compound; system; method; remark; result
SiHCl3 on the Si-terminated (10-12) surface of TaSi2 precovered with 7.9 Cl/nm²; 1.53 nm² of surface per periodic cell; rev-vdW-DF2; "the surface itself rearranges; the layer rearranges into a lower form than its reference; may include a further rebuilding of the surface"; "net QTAIM charge on the adsorbate 0.00 e; adsorbate-induced work function change 0.13 eV; maximum harmonic vibrational wavenumber of the adsorbate 2238 cm^-1"
Ni(iPr-dad)2 adsorbed on Ni/Si-terminated NiSi(111) precovered with 2.6 Si per nm²; 1.54 nm² cell, iPr-dad: 1,4-diisopropyl-1,4-diazabutadiene; rev-vdW-DF2; -; "net QTAIM charge on the adsorbate 0.27 e; adsorbate-induced work function change -1.51 eV; maximum harmonic vibrational wavenumber of the adsorbate 3083 cm^-1"
atomic Cl adsorbed on Co/Si-terminated CoSi(100) precovered with 13.7 Si per nm²; 1.17 nm² cell; rev-vdW-DF2; -; "net QTAIM charge on the adsorbate -0.74 e; adsorbate-induced work function change 0.34 eV; maximum harmonic vibrational wavenumber of the adsorbate 323 cm^-1"
HBr at Al-terminated TiAl(110) (γ phase) precovered by 7.3 Br per nm²; 1.37 nm² of surface per periodic cell; rev-vdW-DF2; "the surface itself rearranges; an adsorbed state may be short-lived; the layer has a lower arrangement that the search missed; may include a further rebuilding of the surface"; "net QTAIM charge on the adsorbate -0.12 e; adsorbate-induced work function change -0.22 eV; maximum harmonic vibrational wavenumber of the adsorbate 1506 cm^-1"
C2H5 adsorbed on Al-terminated Al3Ta(110) precovered with 4.3 C2H5 per nm²; 1.4 nm² of surface per periodic cell; rev-vdW-DF2; -; "net QTAIM charge on the adsorbate -0.68 e; adsorbate-induced work function change -0.01 eV; maximum harmonic vibrational wavenumber of the adsorbate 3012 cm^-1"
COOH adsorbed on the (111) face of rhodium with an existing adlayer of 1.3 acac/nm²; 1.57 nm² cell, acac: acetylacetonate; rev-vdW-DF2; -; "net QTAIM charge on the adsorbate -0.24 e; adsorbate-induced work function change 0.11 eV; maximum harmonic vibrational wavenumber of the adsorbate 3130 cm^-1"
Cl2 on hydroxylated β-Ga2O3(010) with 5.8 nm⁻² terminal and 5.8 nm⁻² bridging OH; molecular adsorption, coverage 0.73 nm⁻²; r2SCAN+rVV10; -; "net atoms-in-molecules (Bader) charge on the adsorbate -0.24 e; ΔE_vac on adsorption 0.32 eV"
Hf(NH3)Cl3 adsorbed on Hf/N-terminated HfN(100); -; rev-vdW-DF2; -; "net QTAIM charge on the adsorbate -0.55 e; Δφ on adsorption at 1.03 nm² per adsorbate -0.23 eV; maximum harmonic vibrational wavenumber of the adsorbate 3431 cm^-1"
CH3CH2OH on CO-precovered Mo(110) (10.7 CO/nm²); 1.12 nm² of surface per periodic cell; rev-vdW-DF2; -; "net QTAIM charge on the adsorbate 0.12 e; adsorbate-induced work function change -0.64 eV; maximum harmonic vibrational wavenumber of the adsorbate 3439 cm^-1"
cyclo[C(CH2CH3)(SiCl)CHCHCHCH] adsorbed on Co/Si-terminated CoSi2(110); -; rev-vdW-DF2; -; "net QTAIM charge on the adsorbate -0.91 e; Δφ on adsorption at 1.21 nm² per adsorbate -0.41 eV; maximum harmonic vibrational wavenumber of the adsorbate 3092 cm^-1"
SiFN(CH3)2 adsorbate on Mo5Si3(110), Si-terminated; -; rev-vdW-DF2; -; "net QTAIM charge on the adsorbate -0.04 e; Δφ on adsorption at 1.01 nm² per adsorbate -0.44 eV; maximum harmonic vibrational wavenumber of the adsorbate 3049 cm^-1"
I adatom on F-precovered, Si-terminated NbSi2(10-12) (7.8 F/nm²); 1.53 nm² of surface per periodic cell; rev-vdW-DF2; "the surface itself rearranges; the layer has a lower arrangement that the search missed"; "net QTAIM charge on the adsorbate -0.33 e; adsorbate-induced work function change -0.16 eV; maximum harmonic vibrational wavenumber of the adsorbate 125 cm^-1"